First-principles data

| Formula | Symmetry | Case | Functional | Remark | ΔEf [eV per atom] |
|---|---|---|---|---|---|
| Be₃La₂P₄ | P-6m2 | - | PET-OMAD-S (machine-learned potential) | - | -0.6 |
| HfTi₂GeO₈ | Pm | - | SevenNet-l3i5 (machine-learned potential) | - | -2.7 |
| MoCo2NiSi8 | R3m | - | GGA-PBE | - | -0.3 |
| Cr₂CoGa | Fm-3m | - | r²SCAN | doubtful: it includes the strain energy of another functional's geometry | 0.1 |
| ordered WSe₀.₅Te₁.₅ | P3m1 | - | LDA | - | -0.1 |
| Ca₂BiNbO₆ | Pmm2 | - | GGA-PBEsol | - | -2.4 |
| CoNiIn | P3m1 | - | PET-OMat-S (machine-learned potential) | - | 0.1 |
| Ba₂CaTi₃O₉ | Amm2 | - | MACE-MPA-0 (machine-learned potential) | - | -3.2 |
| MoReS₄ | P-6m2 | - | PBE+D3(BJ) | - | -0.7 |
| Si₄C | Imma | - | GGA-PBEsol | - | 0.5 |
| Sn₂SeCTe₅ | P3m1 | - | rev-vdW-DF2 | - | 0.4 |
| AlVO4 | I41/a | - | GGA-PBEsol | - | -2.5 |
| ordered In₀.₇₅Al₀.₂₅N | Cm | - | GGA-PBEsol | - | -0.3 |
| Mg3InAlO6 | R3m | - | SevenNet-l3i5 (machine-learned potential) | - | -2.5 |
| Nb₄TiC₂N₃ | P-6m2 | - | GGA-PBE | - | -0.8 |
| PbZnTe₂ | R-3m | - | LDA | doubtful: it includes the strain energy of another functional's geometry | -0.2 |
| Ru₂CO | P-6m2 | - | GGA-PBE | doubtful: it includes the strain energy of another functional's geometry | 0.3 |
| ordered HfGeSe₀.₅S₀.₅ | P4mm | - | GGA-PBE | doubtful: it includes the strain energy of another functional's geometry | -0.9 |
| MnFePt₆ | P4/mmm | - | LDA | doubtful: it includes the strain energy of another functional's geometry | -0.2 |
| PbGe7 | P3m1 | - | GGA-PBEsol | - | 0.1 |
| ordered RuGe₀.₇₅Si₀.₂₅ | R3 | - | r²SCAN | doubtful: it includes the strain energy of another functional's geometry | -0.4 |
| CsLiNb2S6 | R32 | - | MACE-MPA-0 (machine-learned potential) | - | -0.8 |
| LaRh₃B₂ | P6/mmm | - | MACE-MPA-0 (machine-learned potential) | - | -0.7 |
| Mn3NiN | Pm-3m | - | PET-OMat-S (machine-learned potential) | - | -0.2 |
| Na₂AuAgZn₂ | P-6m2 | - | SevenNet-l3i5 (machine-learned potential) | doubtful: it relaxed to a cell whose proportions differ from the given one's by over 8% | -0.1 |
| PbRuO₃ | I4/mcm | - | MACE-MPA-0 (machine-learned potential) | - | -1.1 |
| ThGa₁₂ | Fm-3m | - | GGA-PBEsol | - | 0.1 |
| GeBi₂Sb₂S₇ | P3m1 | - | LDA | doubtful: it includes the strain energy of another functional's geometry | -0.4 |
| Hf₂NbMoC₄ | R3m | - | GGA-PBE | - | -0.6 |
| LaSc₃N₄ | Cmmm | P-1 ordered phase | GGA-PBEsol | doubtful: it includes the strain energy of another functional's geometry | -2.0 |
| Mo6PbSn | Pm-3 | - | SCAN | doubtful: it includes the strain energy of another functional's geometry | 0.2 |
| ordered AlAs₀.₂₅Sb₀.₇₅ | Cmmm | - | LDA | - | 0.2 |